Calculated properties

Crystal; System; Functional; Remark; Peak cross-section of the O K-edge absorption (1st of 2 peaks) [Mb]; Peak cross-section of the O K-edge absorption (2nd of 2 peaks) [Mb]
melt-quenched amorphous InGaZnO4 (quench rate 270 K/ps); O atom (neighbours Zn at 1.86 Å (which has 4 O), In at 2.08 Å (6 O), In at 2.08 Å (6 O)), pristine structure from quench run 2, 1 eV line broadening, absolute energy scale set by the measured peak of ZnO; LAK with a full core hole on r2SCAN geometries; "not checked against measurements; a learned potential made the glass"; 0.97; 0.74